{"compound": "a-InGaZnO4 obtained at a quenching rate of 3 K ps⁻¹", "system": "O atom (bonded to 1 In and 2 Ga; 3.90 Å from the defect) at interstitial H (charge -1; as a hydroxyl; nearest metals Ga at 2.4 Å, In at 2.5 Å, Zn at 2.6 Å, In at 2.6 Å and Ga at 3.5 Å)", "method": "DFT (r2SCAN)", "remark": "not checked against measurements; a learned potential made the glass; metals trap two of the electrons, and in HSE06 such forms are almost never as stable as charge +1; includes a lasting rearrangement of the glass; without the cell's charged background, about 0.2 eV higher per unit of positive charge; with the core hole its sign may differ", "O 1s XPS binding energy shift (initial-state approximation) referenced to the mean of all O sites in the defect-free film [eV]": 0.04, "defect-induced initial-state shift in the O 1s binding energy of the same atom [eV]": 0.12}